Relaxed structures from a DFT study of the step H* + H* → H2(g) (at the two atoms of one dimer (Si-H and Sn-H)) on otherwise clean Si(001)-2×1

They can include metastable forms, forms that only their symmetry keeps from distorting, and reference structures, such as a clean host or a free molecule. Many lattices were held, and may come from another functional. Learned potentials proposed many of the starting structures, and made any amorphous part.

A slab (34 H, 111 Si and 1 Sn atoms), relaxed in r2SCAN+rVV10 with the first 64 atoms held:
146
Lattice="15.3748 0 0 0 15.3748 0 0 0 21" pbc="T T F"
H 1.922 0.789 4.75
H 5.766 0.789 4.75
H 9.609 0.789 4.75
H 13.453 0.789 4.75
H 1.922 3.055 4.75
H 5.766 3.055 4.75
H 9.609 3.055 4.75
H 13.453 3.055 4.75
H 1.922 4.633 4.75
H 5.766 4.633 4.75
H 9.609 4.633 4.75
H 13.453 4.633 4.75
H 1.922 6.899 4.75
H 5.766 6.899 4.75
H 9.609 6.899 4.75
H 13.453 6.899 4.75
H 1.922 8.476 4.75
H 5.766 8.476 4.75
H 9.609 8.476 4.75
H 13.453 8.476 4.75
H 1.922 10.742 4.75
H 5.766 10.742 4.75
H 9.609 10.742 4.75
H 13.453 10.742 4.75
H 1.922 12.32 4.75
H 5.766 12.32 4.75
H 9.609 12.32 4.75
H 13.453 12.32 4.75
H 1.922 14.586 4.75
H 5.766 14.586 4.75
H 9.609 14.586 4.75
H 13.453 14.586 4.75
Si 1.922 1.922 5.718
Si 5.766 1.922 5.718
Si 9.609 1.922 5.718
Si 13.453 1.922 5.718
Si 1.922 5.766 5.718
Si 5.766 5.766 5.718
Si 9.609 5.766 5.718
Si 13.453 5.766 5.718
Si 1.922 9.609 5.718
Si 5.766 9.609 5.718
Si 9.609 9.609 5.718
Si 13.453 9.609 5.718
Si 1.922 13.453 5.718
Si 5.766 13.453 5.718
Si 9.609 13.453 5.718
Si 13.453 13.453 5.718
Si 0 1.922 7.077
Si 3.844 1.922 7.077
Si 7.687 1.922 7.077
Si 11.531 1.922 7.077
Si 0 5.766 7.077
Si 3.844 5.766 7.077
Si 7.687 5.766 7.077
Si 11.531 5.766 7.077
Si 0 9.609 7.077
Si 3.844 9.609 7.077
Si 7.687 9.609 7.077
Si 11.531 9.609 7.077
Si 0 13.453 7.077
Si 3.844 13.453 7.077
Si 7.687 13.453 7.077
Si 11.531 13.453 7.077
Si 3.909 0 8.429
Si 7.676 0 8.435
Si 11.599 0 8.429
Si 15.362 0 8.434
Si 3.861 3.842 8.431
Si 7.633 3.844 8.437
Si 11.54 3.843 8.438
Si 15.316 3.839 8.424
Si 3.905 7.687 8.429
Si 7.664 7.687 8.43
Si 11.585 7.687 8.43
Si 15.356 7.687 8.435
Si 3.861 11.533 8.431
Si 7.633 11.531 8.437
Si 11.54 11.531 8.438
Si 15.316 11.535 8.424
Si 1.957 0.001 9.688
Si 9.648 0 9.687
Si 1.892 3.842 9.684
Si 9.58 3.858 9.717
Si 1.951 7.688 9.686
Si 9.629 7.687 9.686
Si 1.892 11.533 9.685
Si 9.58 11.516 9.717
Si 5.795 0 9.886
Si 13.485 0 9.889
Si 5.737 3.84 9.882
Si 13.431 3.829 9.872
Si 5.787 7.688 9.888
Si 13.472 7.688 9.885
Si 5.737 11.534 9.882
Si 13.431 11.546 9.872
Si 1.922 1.923 11.013
Si 9.611 1.918 11.026
Si 1.922 5.764 11.008
Si 9.577 5.791 11.031
Si 1.922 9.611 11.009
Si 9.577 9.584 11.032
Si 1.922 13.453 11.012
Si 9.611 13.456 11.024
Si 5.763 1.92 11.292
Si 13.452 1.919 11.299
Si 13.476 5.747 11.269
Si 5.765 5.756 11.287
Si 5.766 9.619 11.286
Si 13.475 9.628 11.269
Si 5.763 13.455 11.293
Si 13.452 13.456 11.3
Si 3.737 1.817 12.547
Si 0.107 2.028 12.548
Si 0.111 5.65 12.544
Si 7.783 5.708 12.544
Si 11.447 5.719 12.492
Si 3.739 5.869 12.536
Si 3.74 9.506 12.537
Si 0.11 9.722 12.544
Si 7.783 9.667 12.544
Si 11.446 9.656 12.492
Si 0.108 13.346 12.547
Si 3.738 13.56 12.546
Si 11.432 1.772 12.567
Si 7.785 2.015 12.554
Si 7.786 13.359 12.552
Si 11.431 13.602 12.566
Si 0.992 0 13.28
Si 8.679 0 13.3
Si 2.853 3.845 13.28
Si 10.49 3.758 13.26
Si 0.984 7.687 13.271
Si 2.855 11.531 13.279
Si 10.489 11.617 13.26
Si 8.133 7.687 13.771
Si 3.215 0.001 14.002
Si 10.908 0 14.047
Si 0.628 3.841 14.008
Si 8.281 3.855 13.972
Si 3.209 7.688 13.986
Sn 10.738 7.687 14.012
Si 0.63 11.533 14.006
Si 8.28 11.52 13.973
H 7.486 7.687 15.114
H 11.455 7.688 15.569

A slab (34 H, 111 Si and 1 Sn atoms), relaxed in rev-vdW-DF2 with the first 64 atoms held:
146
Lattice="15.3748 0 0 0 15.3748 0 0 0 21" pbc="T T F"
H 1.922 0.789 4.75
H 5.766 0.789 4.75
H 9.609 0.789 4.75
H 13.453 0.789 4.75
H 1.922 3.055 4.75
H 5.766 3.055 4.75
H 9.609 3.055 4.75
H 13.453 3.055 4.75
H 1.922 4.633 4.75
H 5.766 4.633 4.75
H 9.609 4.633 4.75
H 13.453 4.633 4.75
H 1.922 6.899 4.75
H 5.766 6.899 4.75
H 9.609 6.899 4.75
H 13.453 6.899 4.75
H 1.922 8.476 4.75
H 5.766 8.476 4.75
H 9.609 8.476 4.75
H 13.453 8.476 4.75
H 1.922 10.742 4.75
H 5.766 10.742 4.75
H 9.609 10.742 4.75
H 13.453 10.742 4.75
H 1.922 12.32 4.75
H 5.766 12.32 4.75
H 9.609 12.32 4.75
H 13.453 12.32 4.75
H 1.922 14.586 4.75
H 5.766 14.586 4.75
H 9.609 14.586 4.75
H 13.453 14.586 4.75
Si 1.922 1.922 5.718
Si 5.766 1.922 5.718
Si 9.609 1.922 5.718
Si 13.453 1.922 5.718
Si 1.922 5.766 5.718
Si 5.766 5.766 5.718
Si 9.609 5.766 5.718
Si 13.453 5.766 5.718
Si 1.922 9.609 5.718
Si 5.766 9.609 5.718
Si 9.609 9.609 5.718
Si 13.453 9.609 5.718
Si 1.922 13.453 5.718
Si 5.766 13.453 5.718
Si 9.609 13.453 5.718
Si 13.453 13.453 5.718
Si 0 1.922 7.077
Si 3.844 1.922 7.077
Si 7.687 1.922 7.077
Si 11.531 1.922 7.077
Si 0 5.766 7.077
Si 3.844 5.766 7.077
Si 7.687 5.766 7.077
Si 11.531 5.766 7.077
Si 0 9.609 7.077
Si 3.844 9.609 7.077
Si 7.687 9.609 7.077
Si 11.531 9.609 7.077
Si 0 13.453 7.077
Si 3.844 13.453 7.077
Si 7.687 13.453 7.077
Si 11.531 13.453 7.077
Si 3.91 0 8.442
Si 7.676 0 8.446
Si 11.6 0 8.442
Si 15.362 0 8.446
Si 3.861 3.842 8.442
Si 7.633 3.844 8.45
Si 11.539 3.843 8.45
Si 15.317 3.839 8.437
Si 3.906 7.687 8.442
Si 7.662 7.687 8.441
Si 11.585 7.687 8.441
Si 15.356 7.687 8.446
Si 3.861 11.533 8.442
Si 7.633 11.531 8.45
Si 11.539 11.531 8.449
Si 15.316 11.535 8.437
Si 1.955 0 9.713
Si 9.647 0 9.713
Si 1.894 3.842 9.71
Si 9.582 3.858 9.743
Si 1.95 7.688 9.712
Si 9.628 7.687 9.707
Si 1.893 11.532 9.71
Si 9.582 11.516 9.743
Si 5.797 0 9.905
Si 13.486 0 9.909
Si 5.736 3.841 9.901
Si 13.429 3.828 9.89
Si 5.787 7.687 9.908
Si 13.472 7.688 9.903
Si 5.736 11.534 9.901
Si 13.429 11.547 9.89
Si 1.922 1.923 11.049
Si 1.923 5.764 11.046
Si 1.923 9.611 11.047
Si 1.922 13.452 11.048
Si 9.611 1.917 11.063
Si 9.576 5.792 11.065
Si 9.576 9.583 11.066
Si 9.611 13.457 11.062
Si 5.763 1.92 11.319
Si 13.451 1.919 11.326
Si 13.479 5.747 11.293
Si 5.766 5.756 11.314
Si 5.766 9.619 11.314
Si 13.478 9.629 11.293
Si 5.763 13.455 11.319
Si 13.451 13.456 11.327
Si 11.452 5.719 12.529
Si 11.451 9.656 12.53
Si 3.743 1.807 12.591
Si 11.437 1.762 12.613
Si 0.102 2.037 12.592
Si 7.779 2.024 12.599
Si 0.105 5.641 12.589
Si 7.78 5.698 12.587
Si 3.745 5.879 12.582
Si 3.746 9.497 12.582
Si 0.105 9.732 12.589
Si 7.78 9.677 12.587
Si 0.102 13.336 12.591
Si 7.78 13.35 12.597
Si 3.742 13.57 12.591
Si 11.435 13.613 12.613
Si 0.993 -0.001 13.325
Si 8.679 0 13.349
Si 2.853 3.845 13.326
Si 10.485 3.754 13.31
Si 0.986 7.687 13.317
Si 2.854 11.531 13.326
Si 10.483 11.621 13.31
Si 8.122 7.687 13.814
Si 3.232 0.001 14.091
Si 10.925 0 14.136
Si 0.611 3.84 14.097
Si 8.259 3.856 14.062
Si 3.227 7.688 14.077
Sn 10.742 7.687 14.067
Si 0.613 11.533 14.096
Si 8.257 11.519 14.063
H 7.469 7.686 15.17
H 11.474 7.689 15.634

A slab (34 H, 111 Si and 1 Sn atoms), relaxed in PBEsol with the first 64 atoms held:
146
Lattice="15.3748 0 0 0 15.3748 0 0 0 21" pbc="T T F"
H 1.922 0.789 4.75
H 5.766 0.789 4.75
H 9.609 0.789 4.75
H 13.453 0.789 4.75
H 1.922 3.055 4.75
H 5.766 3.055 4.75
H 9.609 3.055 4.75
H 13.453 3.055 4.75
H 1.922 4.633 4.75
H 5.766 4.633 4.75
H 9.609 4.633 4.75
H 13.453 4.633 4.75
H 1.922 6.899 4.75
H 5.766 6.899 4.75
H 9.609 6.899 4.75
H 13.453 6.899 4.75
H 1.922 8.476 4.75
H 5.766 8.476 4.75
H 9.609 8.476 4.75
H 13.453 8.476 4.75
H 1.922 10.742 4.75
H 5.766 10.742 4.75
H 9.609 10.742 4.75
H 13.453 10.742 4.75
H 1.922 12.32 4.75
H 5.766 12.32 4.75
H 9.609 12.32 4.75
H 13.453 12.32 4.75
H 1.922 14.586 4.75
H 5.766 14.586 4.75
H 9.609 14.586 4.75
H 13.453 14.586 4.75
Si 1.922 1.922 5.718
Si 5.766 1.922 5.718
Si 9.609 1.922 5.718
Si 13.453 1.922 5.718
Si 1.922 5.766 5.718
Si 5.766 5.766 5.718
Si 9.609 5.766 5.718
Si 13.453 5.766 5.718
Si 1.922 9.609 5.718
Si 5.766 9.609 5.718
Si 9.609 9.609 5.718
Si 13.453 9.609 5.718
Si 1.922 13.453 5.718
Si 5.766 13.453 5.718
Si 9.609 13.453 5.718
Si 13.453 13.453 5.718
Si 0 1.922 7.077
Si 3.844 1.922 7.077
Si 7.687 1.922 7.077
Si 11.531 1.922 7.077
Si 0 5.766 7.077
Si 3.844 5.766 7.077
Si 7.687 5.766 7.077
Si 11.531 5.766 7.077
Si 0 9.609 7.077
Si 3.844 9.609 7.077
Si 7.687 9.609 7.077
Si 11.531 9.609 7.077
Si 0 13.453 7.077
Si 3.844 13.453 7.077
Si 7.687 13.453 7.077
Si 11.531 13.453 7.077
Si 3.916 0 8.429
Si 7.677 0 8.434
Si 11.607 0 8.429
Si 15.363 0 8.434
Si 3.861 3.842 8.43
Si 7.629 3.844 8.437
Si 11.538 3.843 8.438
Si 15.311 3.839 8.424
Si 3.911 7.687 8.429
Si 7.661 7.687 8.428
Si 11.59 7.687 8.43
Si 15.356 7.687 8.434
Si 3.861 11.533 8.43
Si 7.629 11.531 8.437
Si 11.539 11.532 8.438
Si 15.311 11.536 8.424
Si 1.959 0 9.687
Si 9.652 0 9.685
Si 1.891 3.841 9.683
Si 9.578 3.857 9.719
Si 1.953 7.688 9.686
Si 9.628 7.688 9.681
Si 1.891 11.533 9.684
Si 9.579 11.517 9.719
Si 5.8 0 9.886
Si 13.49 0 9.89
Si 5.734 3.84 9.883
Si 13.427 3.827 9.872
Si 5.79 7.687 9.889
Si 13.476 7.688 9.885
Si 5.734 11.535 9.883
Si 13.427 11.548 9.872
Si 1.922 1.923 11.016
Si 9.611 1.915 11.029
Si 1.922 5.763 11.011
Si 9.577 5.791 11.032
Si 1.922 9.612 11.013
Si 9.577 9.583 11.032
Si 1.922 13.453 11.015
Si 9.611 13.459 11.027
Si 5.763 1.919 11.288
Si 13.451 1.918 11.298
Si 13.481 5.746 11.263
Si 5.767 5.756 11.284
Si 5.767 9.619 11.283
Si 13.48 9.629 11.263
Si 5.763 13.456 11.288
Si 13.451 13.457 11.299
Si 3.741 1.8 12.546
Si 0.104 2.044 12.548
Si 0.11 5.632 12.544
Si 7.783 5.694 12.543
Si 11.452 5.721 12.484
Si 3.743 5.885 12.534
Si 3.744 9.491 12.535
Si 0.109 9.74 12.545
Si 7.783 9.681 12.544
Si 11.451 9.655 12.485
Si 0.105 13.33 12.547
Si 3.741 13.578 12.545
Si 11.434 1.75 12.569
Si 7.781 2.029 12.553
Si 7.782 13.344 12.552
Si 11.433 13.625 12.568
Si 1.009 -0.001 13.233
Si 10.468 3.748 13.21
Si 2.838 3.845 13.233
Si 0.999 7.686 13.223
Si 2.841 11.532 13.232
Si 10.466 11.628 13.21
Si 8.694 -0.001 13.26
Si 8.136 7.687 13.753
Si 3.216 0.001 14.029
Si 0.629 3.839 14.036
Si 8.276 3.855 13.998
Si 3.209 7.688 14.01
Sn 10.73 7.688 13.995
Si 0.632 11.534 14.033
Si 8.275 11.519 13.999
Si 10.906 0 14.08
H 7.507 7.687 15.122
H 11.439 7.689 15.562
